Calculated properties

- Bi2 Ge1 Te4, two-dimensional crystal: HSE06@PBE (remark: doubtful) conduction band minimum below the vacuum level 4.1 eV
- Ga1 In2 S9 Sb3, two-dimensional crystal: HSE06@PBE (remark: doubtful) conduction band minimum below the vacuum level 4.3 eV
- ZrSe2, sheet: LAK conduction band minimum below the vacuum level 5.0 eV
- Mo2 S3 Se1, two-dimensional crystal, uniaxial strain of +0.75% parallel to the shortest primitive vector: HSE06@PBE (remark: doubtful) conduction band minimum below the vacuum level 3.6 eV